LiEuN (P4$_2$/mmc, tetragonal), neutral N vacancy (VN) by r2SCAN => vacancy-induced Δμ$_{tot}$ 1.14 μ_B
Tl$_3$Y$_5$O$_{12}$ (R$\bar{3}$, rhombohedral), neutral O vacancy (VO) by HSE06 => vacancy-induced Δμ$_{tot}$ 0.00 μ_B
Cs$_2$CrO$_4$ (Pnma, orthorhombic), neutral O vacancy (VO) by r²SCAN+U => vacancy-induced Δμ$_{tot}$ 0.00 μ_B
SrSi$_6$N$_8$ (Pmn2$_1$, orthorhombic), neutral Si vacancy (VSi) by r2SCAN => vacancy-induced Δμ$_{tot}$ 0.00 μ_B
Sc$_2$In(AsO$_4$)$_3$ (Imma, orthorhombic), neutral O vacancy (VO) by r2SCAN => vacancy-induced Δμ$_{tot}$ 0.00 μ_B
Ca(N$_3$)$_2$ (Fddd, orthorhombic), neutral N vacancy (VN) by r2SCAN => vacancy-induced Δμ$_{tot}$ 1 μ_B
Ni$_4$Mn$_3$ScTi$_8$O$_{24}$ (R3, rhombohedral), neutral O vacancy (VO) by r2SCAN => vacancy-induced Δμ$_{tot}$ 0.00 μ_B
Ca3Ga2As2S2 (R-3m), neutral S vacancy by r2SCAN => vacancy-induced Δμ$_{tot}$ 0.00 μ_B
LiVO$_3$ (P2$_1$/c, monoclinic), neutral O vacancy (Vac$_\text{O}$) by r²SCAN+U => vacancy-induced Δμ$_{tot}$ 2 μ_B
Ca$_2$HfZrO$_6$ (R3, rhombohedral), neutral O vacancy (VO) by r2SCAN => vacancy-induced Δμ$_{tot}$ 0.00 μ_B
MgHf$_3$N$_4$ (Pm$\bar{3}$m, cubic), neutral N vacancy (VN) by r2SCAN => vacancy-induced Δμ$_{tot}$ 0.00 μ_B
orthorhombic LaGaO3 (Pnma), neutral O vacancy by r2SCAN => vacancy-induced Δμ$_{tot}$ 0.00 μ_B
Hf$_3$ZrO$_8$ (P$\bar{4}$2m, tetragonal), neutral O vacancy (VO) by r2SCAN => vacancy-induced Δμ$_{tot}$ 0.00 μ_B
Li$_4$Sr$_3$Mg$_2$Sb$_2$S$_4$ (P$\bar{3}$m1, trigonal), neutral S vacancy (VS) by r²SCAN+rVV10 => vacancy-induced Δμ$_{tot}$ 0.00 μ_B
La2MgZrO6 (P21/c), neutral O vacancy by HSE06 => vacancy-induced Δμ$_{tot}$ 0.00 μ_B
NaBeN (Cmce, orthorhombic), neutral N vacancy (VN) by r2SCAN (remark: unsure) => vacancy-induced Δμ$_{tot}$ 0.00 μ_B
VFePt$_2$ (P4/mmm, tetragonal), neutral Fe vacancy (Vac$_\text{Fe}$) by r2SCAN => vacancy-induced Δμ$_{tot}$ -2.98 μ_B
W$_3$Ni$_4$Pd$_4$ (C2/m, monoclinic), neutral Ni vacancy (VNi) by r2SCAN => vacancy-induced Δμ$_{tot}$ 0.00 μ_B
Pb$_5$Hf$_4$ZrO$_{15}$ (R$\bar{3}$, rhombohedral), neutral O vacancy (VO) by r2SCAN => vacancy-induced Δμ$_{tot}$ 0.00 μ_B
Bi2Ge3Se6 (R3m), neutral Ge vacancy by r²SCAN+rVV10 => vacancy-induced Δμ$_{tot}$ 0.00 μ_B
LiCaGaAsS (R$\bar{3}$m, rhombohedral), neutral S vacancy (VS) by r2SCAN => vacancy-induced Δμ$_{tot}$ 0.00 μ_B
Zr$_3$MnPd$_{12}$ (P4/mmm, tetragonal), neutral Zr vacancy (VZr) by r2SCAN => vacancy-induced Δμ$_{tot}$ 0.00 μ_B
Zr$_4$InN (P2/m, monoclinic), neutral N vacancy (VN) by r2SCAN => vacancy-induced Δμ$_{tot}$ 0.00 μ_B
Y2AlSiSe4 (P-3m1), neutral Se vacancy by HSE06 => vacancy-induced Δμ$_{tot}$ 0.00 μ_B